Computed values

Q: What does HSE give for the (110) surface plane of Nb5Pd4Au [P4/mmm] (3.9 Å film) (remark: doubtful: it includes the strain energy of another functional's geometry)?
A: The specific surface energy is 2.12 J/m2.

Q: What does GGA-PBEsol give for the (100) surface plane of orthorhombic RuB2 (8.6 Å film)?
A: The specific surface energy is 2.89 J/m2.